First-principles data

formula, case, method, remark, "E_TS − E_IS, with the reactants adsorbed separately as the initial state [eV]"
MoF6* + B* -> MoF5* + BF* on Mo (110), -, rev-vdW-DF2, "this method missed its lab check; an adsorbed state has a lower form, perhaps behind a barrier; further bonds break past the saddle", 0.90
the reaction SiI* + H* → HI* + Si* on Si-terminated NbSi2(10-12), -, RPBE//rev-vdW-DF2, a pose with a barely broken bond is lower; the saddle is mainly another motion than the bond's breaking, 1.98
the reaction CHC(O)CHC(C)O* + O* → CC(O)CHC(C)O* + OH* on Rh(211), -, RPBE//rev-vdW-DF2, -, 1.44
the reaction cyclo[CH(O)CHCHCHCHCH]* + O* → cyclo[CCHCH(O)CHCHCH]* + OH* on Ir(211), -, r²SCAN+rVV10//rev-vdW-DF2, the same calculation in rev-vdW-DF2 missed its lab check, 1.56
elementary step acac* + NH3* -> Hacac* + NH2* on the Pt(111) surface, "Hacac: acetylacetone (enol), acac: acetylacetonate", optB88-vdW//rev-vdW-DF2, "the same calculation in rev-vdW-DF2 missed its lab check; the barrier may be too low, as DFT didn't follow the whole path", 0.97
Ru(CH2CHCH2)2* + O* -> Ru(CH2CHCH2)* + CH2CHCH2O* on Ru (0001), -, r²SCAN+rVV10//rev-vdW-DF2, "the same calculation in rev-vdW-DF2 missed its lab check; the path may rise further; a lower path, on which other bonds change too, may exist; the barrier may be far too high, as the path may not begin at the reactant's lowest pose; only an estimate, as no saddle converged", 2.15
reaction Ta(N(CH3)2)* + H* → Ta* + HN(CH3)2* on Si-terminated TaSi2(10-12), -, RPBE//rev-vdW-DF2, "the saddle is only one stage's, and another may be higher; DFT didn't follow the whole path", 1.82
reaction Mo(N(CH3)2)2* + H* → Mo(N(CH3)2)* + HN(CH3)2* on Mo/N-terminated β-Mo2N(001), -, rev-vdW-DF2, "this method missed its lab check; the saddle is only one stage's, and another may be higher; DFT didn't follow the whole path", 1.58